First-principles data

[r²SCAN+U] LiFe2Rh2IrO8 [P43212]: density = 7.13 g/cm³, energy above competing phases = 70 meV/atom
[r²SCAN] 4Hb-TaS₂ [P6₃/mmc, No. 194]: ratio of the second-greatest to the greatest of the three principal plasma energies = 1, share of sunlight that a flat surface absorbs = 63 %, transmittance of daylight through a film 10 nm thick = 63 %, plasmonic quality −ε1/ε2 at 633 nm = 0.00, reflectance at 633 nm = 28 %, contrast of the reflectance between polarisations at 633 nm = 8 points